Computed values

magnesium metastannate (I4/mcm, no. 140)
functional: HSE06
theoretical minimum direct band gap: 3.57 eV
theoretical SOC-corrected band gap: 3.29 eV
theoretical min. direct gap (incl. SOC): 3.57 eV
lab value: MgSnO3 (phase not stated): optical gap = 3.38 eV (film, direct allowed, spray-deposited from 1:1 Mg:Sn solution, annealed at 500 C, Tauc plot)

Al1 Cu1 Fe1 O4 (P4₁22, no. 91)
functional: r²SCAN+U
shear modulus: 74.7 GPa
elastic modulus: 197 GPa
Poisson ratio: 0.32
theoretical density: 5.02 g/cm3
hydrostatic bulk modulus: 177 GPa
A^U: 0.66

C₁₈H₁₆Cl₄N₂O₂ (P1̄, no. 2)
functional: r²SCAN+rVV10
main component Vzz of the EFG tensor at O: 13.4 ×10²¹ V/m²
O-site field-gradient asymmetry parameter: 0.35
O quadrupolar coupling constant CQ (absolute value): 8.32 MHz
highest zero-field quadrupole resonance frequency of the O nuclei: 2.44 MHz
main component Vzz of the EFG tensor at N: -8.18 ×10²¹ V/m²
N-site field-gradient asymmetry parameter: 0.56

Ca1 Ga1 In1 Ir1 (C2/m, no. 12)
functional: r²SCAN
Bader partial charge averaged over Ca sites: 1.39 e
Bader partial charge averaged over Ir sites: -1.63 e
Bader partial charge averaged over In sites: 0.11 e
Bader partial charge averaged over Ga sites: 0.12 e